First-principles data

reaction Ni(CH2CHCH2)(Cp)* → Ni(Cp)* + CH2CHCH2* on Al-terminated Ni2Al3(10-11)
functional: harmonic transition-state theory on rev-vdW-DF2
remark: this method missed its lab check on barriers
log10 of the forward rate coefficient in s⁻¹ at 200 °C: 9.8
log10 of the forward rate coefficient in s⁻¹ at 300 °C: 10.3
log10 of the forward rate coefficient in s⁻¹ at 400 °C: 10.7
log10(k_rev/s⁻¹) at 300 °C, per site at unit coverages: -19.8
reactive sticking coefficient at 300 °C (log10): 0.0

elementary step *Ir(hfac)(CO)2 → *Ir(CO)2 + *hfac over Ir(100), hfac: hexafluoroacetylacetonate
functional: harmonic transition-state theory on RPBE//rev-vdW-DF2
remark: the barrier may be too low, as DFT didn't follow the whole path; it probably has a faster way to split
log10 of the forward rate coefficient in s⁻¹ at 200 °C: 4.2
log10 of the forward rate coefficient in s⁻¹ at 300 °C: 5.8
log10 of the forward rate coefficient in s⁻¹ at 400 °C: 6.9
log10(k_rev/s⁻¹) at 300 °C, per site at unit coverages: -2.0
reactive sticking coefficient at 300 °C (log10): -4.5

reaction Ru(EtCp)2* → Ru(cyclo[C(CHCH3)CHCHCHCH])(EtCp)* + H* on Al-terminated RuAl(100) precovered with 22.3 Ru per nm², A = 1.61 nm²
functional: harmonic transition-state theory on optB88-vdW//rev-vdW-DF2
remark: the same calculation in rev-vdW-DF2 missed its lab check on clean surfaces' barriers; an adsorbate's ring lies on the surface, and has nearly left its metal; it may split as it lands; the search may have missed a lower arrangement of the layer; may be too fast, as any rise to the separated fragments isn't counted
log10 of the forward rate coefficient in s⁻¹ at 200 °C: 12.5
log10 of the forward rate coefficient in s⁻¹ at 300 °C: 12.6
log10 of the forward rate coefficient in s⁻¹ at 400 °C: 12.7

(CH3)3CNH2* → (CH3)3CNH* + H* on Mo(110) precovered with 5.3 Br/nm², A = 1.12 nm²
functional: harmonic transition-state theory on r²SCAN+rVV10//rev-vdW-DF2
remark: the same calculation in rev-vdW-DF2 missed its lab check on clean surfaces' barriers; the layer rearranges into a higher form than its reference, and a lower one may exist; may be too fast, as any rise to the separated fragments isn't counted
log10 of the forward rate coefficient in s⁻¹ at 200 °C: 3.5
log10 of the forward rate coefficient in s⁻¹ at 300 °C: 5.2
log10 of the forward rate coefficient in s⁻¹ at 400 °C: 6.5

surface dissociation step SiH2I2* + * → SiH2I* + I* on Co/Si-terminated CoSi2(110)
functional: harmonic transition-state theory on RPBE//rev-vdW-DF2
remark: it probably has a faster way to split
log10 of the forward rate coefficient in s⁻¹ at 200 °C: 9.1
log10 of the forward rate coefficient in s⁻¹ at 300 °C: 9.7
log10 of the forward rate coefficient in s⁻¹ at 400 °C: 10.2
log10(k_rev/s⁻¹) at 300 °C, per site at unit coverages: 0.9
reactive sticking coefficient at 300 °C (log10): -8.0

the reaction Ru(cymene)(tmm)* → Ru(cyclo[C(CH(CH3)2)CHCHC(CH2)CHCH])(tmm)* + H* on Ru(0001) precovered with 5.0 O per nm², 1.59 nm² cell, cymene: p-cymene, tmm: trimethylenemethane
functional: harmonic transition-state theory on rev-vdW-DF2
remark: this method missed its lab check on clean surfaces' barriers; may be too fast, as any rise to the separated fragments isn't counted
log10 of the forward rate coefficient in s⁻¹ at 200 °C: 9.5
log10 of the forward rate coefficient in s⁻¹ at 300 °C: 10.1
log10 of the forward rate coefficient in s⁻¹ at 400 °C: 10.6

reaction Al(dmap)Cl2* → Al(dmap)Cl* + Cl* on Al/Cu-terminated θ-CuAl2(101), dmap: 1-dimethylamino-2-propoxide
functional: harmonic transition-state theory on RPBE//rev-vdW-DF2
log10 of the forward rate coefficient in s⁻¹ at 200 °C: 9.2
log10 of the forward rate coefficient in s⁻¹ at 300 °C: 9.8
log10 of the forward rate coefficient in s⁻¹ at 400 °C: 10.2
log10(k_rev/s⁻¹) at 300 °C, per site at unit coverages: 8.2
reactive sticking coefficient at 300 °C (log10): -6.2

the reaction COOH* → CO2* + H* on Hf/N-terminated HfN(100)
functional: harmonic transition-state theory on RPBE//rev-vdW-DF2
log10 of the forward rate coefficient in s⁻¹ at 200 °C: 0.9
log10 of the forward rate coefficient in s⁻¹ at 300 °C: 3.0
log10 of the forward rate coefficient in s⁻¹ at 400 °C: 4.4
log10(k_rev/s⁻¹) at 300 °C, per site at unit coverages: -3.4

bond cleavage in adsorbed Si3H8 yielding SiH3SiHSiH3* + H* on the Mo/Si termination of tetragonal MoSi2(110)
functional: harmonic transition-state theory on r²SCAN+rVV10//rev-vdW-DF2
remark: the same calculation in rev-vdW-DF2 missed its lab check on barriers; an adsorbate has partly split; it probably has a faster way to split
log10 of the forward rate coefficient in s⁻¹ at 200 °C: 10.7
log10 of the forward rate coefficient in s⁻¹ at 300 °C: 11.1
log10 of the forward rate coefficient in s⁻¹ at 400 °C: 11.3
log10(k_rev/s⁻¹) at 300 °C, per site at unit coverages: 9.3

the reaction H2* → 2 H* on Ni/Si-terminated NiSi(111) precovered with 6.9 Cl per nm², 1.16 nm² cell
functional: harmonic transition-state theory on optB88-vdW//rev-vdW-DF2
remark: the same calculation in rev-vdW-DF2 missed its lab check on clean surfaces' barriers; DFT didn't follow the whole path
log10 of the forward rate coefficient in s⁻¹ at 200 °C: 3.1
log10 of the forward rate coefficient in s⁻¹ at 300 °C: 4.4
log10 of the forward rate coefficient in s⁻¹ at 400 °C: 5.2
log10 γ (reaction probability per gas-phase collision with the surface, no blocking by the layer, 300 °C): -7.0

reaction Sc(acac)2* → Sc(CH3C(O)CHC(CH2)O)(acac)* + H* on Sc/Si-terminated ScSi(010) (axes c < a < b), acac: acetylacetonate
functional: harmonic transition-state theory on rev-vdW-DF2
remark: this method missed its lab check on barriers
log10 of the forward rate coefficient in s⁻¹ at 200 °C: 5.7
log10 of the forward rate coefficient in s⁻¹ at 300 °C: 7.0
log10 of the forward rate coefficient in s⁻¹ at 400 °C: 7.9
log10(k_rev/s⁻¹) at 300 °C, per site at unit coverages: 2.6

detachment of the CCHCHCHCH ring from Rh(cyclo[CCHCHCHCH])(CO)2* on Rh(211), with the ring and Rh(CO)2 both remaining adsorbed
functional: harmonic transition-state theory on rev-vdW-DF2
remark: this method missed its lab check on barriers; an adsorbate's ring lies on the surface, and has nearly left its metal; the saddle has no imaginary mode on a rigid slab; the barrier may be too low, as DFT didn't follow the whole path
log10 of the forward rate coefficient in s⁻¹ at 200 °C: 4.7
log10 of the forward rate coefficient in s⁻¹ at 300 °C: 6.1
log10 of the forward rate coefficient in s⁻¹ at 400 °C: 7.1